Calculations on LiHgAsO₄ (Cmcm) with r²SCAN yield a density of 6.60 g/cm³, an energy relative to competing phases of 49 meV/atom and a cohesive energy E_c of 3.66 eV atom⁻¹.
Calculations on antiperovskite Ni₃ZnN with r²SCAN yield a density of 8.21 g/cm³, an energy relative to competing phases of -8 meV/atom, a cohesive energy E_c of 4.22 eV atom⁻¹ and a DOS(E_F) of 0.48 per eV per atom.
With r2SCAN+rVV10, we obtain for the copper zirconium telluride Cu₄ZrTe₄ (P-43m) a density of 6.43 g/cm³, an energy relative to competing phases of 75 meV/atom and a cohesive energy E_c of 3.96 eV atom⁻¹.
Calculations on the titanium niobium oxide TiNb₃O₆ (R-3) with r²SCAN yield a density of 5.37 g/cm³, an energy relative to competing phases of -53 meV/atom and a cohesive energy E_c of 6.89 eV atom⁻¹.
With r²SCAN, we obtain for the copper mercury indium sulfide Cu₂HgIn₂S₅ (C222₁) a density of 5.40 g/cm³, an energy relative to competing phases of 7 meV/atom and a cohesive energy E_c of 3.32 eV atom⁻¹.
Calculations on the scandium rhodium zinc boride Sc₂Rh₅ZnB₂ (P4/mbm) with r²SCAN yield a density of 8.78 g/cm³, an energy relative to competing phases of -95 meV/atom, a cohesive energy E_c of 5.80 eV atom⁻¹ and a DOS(E_F) of 0.45 per eV per atom.
With r2SCAN+rVV10, we obtain for the In-Sn-Bi compound InSnBi (Pnma) a density of 8.42 g/cm³, an energy relative to competing phases of 119 meV/atom, a cohesive energy E_c of 2.79 eV atom⁻¹ and a DOS(E_F) of 0.49 per eV per atom.
Calculations on Tb(SO₃)Cl (Pnma) with r2SCAN+rVV10 yield a density of 4.31 g/cm³ and an energy relative to competing phases of 64 meV/atom.
With r2SCAN+rVV10, we obtain for the barium strontium iridium oxide Ba₂SrIrO₆ (C2/m) a density of 6.98 g/cm³, an energy relative to competing phases of -58 meV/atom and a cohesive energy E_c of 5.48 eV atom⁻¹.
Calculations on the tantalum telluride TaTe₄ (P4/ncc) with r2SCAN+rVV10 yield a density of 7.76 g/cm³, an energy relative to competing phases of -21 meV/atom, a cohesive energy E_c of 3.97 eV atom⁻¹ and a DOS(E_F) of 0.15 per eV per atom.
Calculations on GeSe2 (Fdd2) with r²SCAN yield a density of 4.17 g/cm³, an energy relative to competing phases of -26 meV/atom and a cohesive energy E_c of 3.29 eV atom⁻¹. As measured, GeSe2 (amorphous) has a density of 4.16 g/cm³ (293 K). As measured, GeSe2 (phase not stated) has a cohesive energy of 3.14 eV per atom (heats of formation).
Calculations on Ni₈Sn₇Si(BO₃)₁₆ (R-3) with r2SCAN+U yield a density of 5.06 g/cm³ and an energy relative to competing phases of 15 meV/atom.
With r²SCAN, we obtain for the U-Mn compound UMn (Fd-3m) a density of 14.54 g/cm³, an energy relative to competing phases of -112 meV/atom, a cohesive energy E_c of 4.46 eV atom⁻¹ and a DOS(E_F) of 0.63 per eV per atom.
With r²SCAN, we obtain for CeTi4N6 (Cmcm) a density of 5.91 g/cm³, an energy relative to competing phases of -3 meV/atom, a cohesive energy E_c of 6.47 eV atom⁻¹ and a DOS(E_F) of 0.33 per eV per atom.
Calculations on Ag₂MgGeO₄ (Pc) with r²SCAN yield a density of 5.66 g/cm³, an energy relative to competing phases of 41 meV/atom and a cohesive energy E_c of 4.30 eV atom⁻¹.
With vdW-DF3-opt2, we obtain for InSiSe₃ (P-31m) a density of 5.08 g/cm³ and an energy relative to competing phases of -49 meV/atom.